{"formula": "GaMnNO", "sg": "Pca21, #29", "case": "at the lattice parameters of ZnGaNO", "xc": "DFT-PBEsol", "highest spin moment of any atom [Bohr magnetons]": 4.310, "median energy of optical transitions [eV]": 5.684}